Computed values

[PBEsol + transition-state theory with r2SCAN vibrations] WSi2 (I4/mmm), 0.2 at.% excess Si (remark: the same calculation in r2SCAN missed its lab check on diffusion in compounds; may not be converged with the cell's size; a lower path may exist): diffusion activation energy Q of Si in the c direction at 300 °C (net atomic transport, not tracer) = 4.20 eV, base-10 logarithm of the net-transport diffusion coefficient of silicon along [001], as distinct from its tracer value, in cm²/s at 100 °C = -56.1, base-10 logarithm of the net-transport diffusion coefficient of silicon along [001], as distinct from its tracer value, in cm²/s at 300 °C = -36.3, base-10 logarithm of the net-transport diffusion coefficient of silicon along [001], as distinct from its tracer value, in cm²/s at 400 °C = -30.8